DFT results

We ran r2SCAN+SOC on Ag1 Al3 Au2 La12 Zn6 [C2, no. 5] and found that its near-Fermi-level density of states (DOS, window half-width ≈ 0.4 eV) is 0.833 states/eV per atom.